Simulation summary

When AlHf3 (#221) is calculated with r2SCAN, the G is 71 GPa and the Young's modulus (Y) is 176 GPa.
When ZrTl2O3 (#63) is calculated with HSE06, the calculated bandgap energy is 2.25 eV.
When ZrY2CaNaKSb2TeBr2 (#129) is calculated with LDA, the heat of formation is -1.35 eV/atom.
We ran r2SCAN+rVV10 on Y7N3Te6 (#162) and found that its G is 27 GPa and its Young's modulus (Y) is 70 GPa.
When ScLaSe3 (#63) (ISPIN = 1) is calculated with r2SCAN+rVV10, the atomic volume is 25.0 Å^3/atom.
We ran r2SCAN on the (01-14) facet of Ga3Pt2 (#164) and found that its vacuum work function is 4.61 eV.
We ran HSE06 on CdAgI3 (#148) and found that its calculated minimum direct energy gap is 2.92 eV, its ρ is 5.16 g cm⁻³ and its decomposition energy (negative if stable) is 42 meV atom⁻¹.
When Co2Mg7O9 (#225) is calculated with r2SCAN+U, the highest magnetic moment on any atom is 2.61 μB, the magnetisation μ0M is 0.00 T and the energy by which FM order is favored over the best competing order is -7 meV per magnetic atom.
When the (10-12) surface of ScSe2 (P-3m1) is calculated with r2SCAN+D4, the vacuum work function is 4.85 eV.
We ran r2SCAN+rVV10 on ReNbO6 (#113) and found that its heat of formation is -2.21 eV/atom.
When In23GdAs8Se24 (#8) is calculated with HSE06, the calculated bandgap energy is 0.89 eV.
We ran r2SCAN on Zr10RbO4N8 (#10) and found that its atomic volume is 13.7 Å^3/atom.
When VAl2LiN4 (#121) is calculated with r2SCAN, the ρ is 3.28 g cm⁻³, the decomposition energy (negative if stable) is 64 meV atom⁻¹ and the atomisation energy per atom is 5.33 eV/atom.
We ran r2SCAN+D4 on ScLuC (#160) and found that its bulk modulus B0 is 82 GPa.
When the (0001) surface of Pb3Th2Zr4N4 (P63/mmc) is calculated with r2SCAN, the γ_surf is 0.07 J m-2.
We ran HSE06 (on a learned potential's structures, which DFT didn't relax again where its forces were small, with any size correction from that potential's own relaxations, and in HSE06's lattice) on MgMnO3 (R-3) (ion: Cu, by: interstitial, directions: 1) and found that its HSE06 migration barrier of interstitial Cu along the lowest-energy path is 2.45 eV.